Simulation summary

compound & space group & theory & result \\
\hline
Sn₄RhNi & P4/mmm, no. 123 & r2SCAN & mean ε2 over 800–2500 nm (interband only, no Drude term) 26 \\
NaTlN & C2/m & r2SCAN & smallest nitrogen–nitrogen separation d_min 1.16 Å; shortest Na–N distance 2.52 Å; smallest thallium–thallium separation d_min 3.24 Å \\
TiUSr₂S₆ & C2/m, no. 12 & r2SCAN & calculated E_g 0.00 eV \\
Al₄RhY₂Ge₂ & I4/mmm, no. 139 & r2SCAN & interband part of Im ε(ω) at a photon energy of 0.5 eV 23; interband part of Im ε(ω) at a photon energy of 0.75 eV 24; interband part of Im ε(ω) at a photon energy of 1 eV 21; interband part of Im ε(ω) at a photon energy of 1.25 eV 21; interband part of Im ε(ω) at a photon energy of 1.5 eV 18; interband part of Im ε(ω) at a photon energy of 2 eV 14 \\
Pa₃BiRb₄O₁₂ & Im3̄m, no. 229 & HSE06 & calculated E_g (with SOC) 2.46 eV \\
Al₄Au₄Sr & I4/m, no. 87 & r2SCAN & partial DOS of Sr 4d states at E_F per eV and Sr atom 0.38; partial DOS of Au 5d states at E_F per eV and Au atom 0.032; partial DOS of Al 3p states at E_F per eV and Al atom 0.16 \\
Zn₄ZrLa & P6/mmm, no. 191 & r2SCAN & absorption cross section per particle volume (C_abs/V) for a small sphere immersed in water, 400 to 700 nm 18 μm²/μm³; absorption cross section per particle volume (C_abs/V) for a small sphere immersed in water, 700 to 1350 nm 6.8 μm²/μm³ \\
AlZn₅Ag₂ & Pbam, no. 55 & r2SCAN & per-atom electron population of the occupied Ag(4d) states 9.8; normalized first moment of the occupied Ag 4d projected density of states about E_F -5.84 eV; per-atom electron population of the occupied Zn(3d) states 10; normalized first moment of the occupied Zn 3d projected density of states about E_F -8.01 eV; per-atom electron population of the occupied Al(3p) states 3.3; normalized first moment of the occupied Al 3p projected density of states about E_F -4.04 eV \\